DFT results

r2SCAN gives orthorhombic BaY₃Si₂ (barium yttrium silicide) [Pbcm] a formation energy of -0.62 eV/atom.
r2SCAN gives the orthorhombic Li₂Hf₂IrPtAlSn(103) surface [I2₁2₁2₁] a surface energy of 1.78 J/m2.
r2SCAN gives orthorhombic Cr₅C₂Se [Cmmm] (remark: the magnetic order is undecided) a magnetic moment of 0.84 μB/atom.
r2SCAN predicts that orthorhombic CsFeMoO₅ (cesium iron molybdenum oxide) [Pnma] has a computed band gap of 2.31 eV.